compound	system	functional	remark	E_TS relative to the gas-phase reactant [eV]
CH3CH2OH(ads) → CH3CHOH(ads) + H(ads) on Ru(0001) with 0.6 nm⁻² of preadsorbed para-cymene	1.59 nm² cell, cymene: p-cymene	rev-vdW-DF2	this method missed its lab check on clean surfaces' barriers; any barrier to entering the layer is left out	-0.10
the reaction HCOOH* → CHOH* + O* on Mo(321) precovered with 5.4 I per nm²	1.11 nm² cell	optB88-vdW//rev-vdW-DF2	the same calculation in rev-vdW-DF2 missed its lab check on clean surfaces' barriers; the layer rearranges into a higher form than its reference, and a lower one may exist; any barrier to entering the layer is left out	-0.33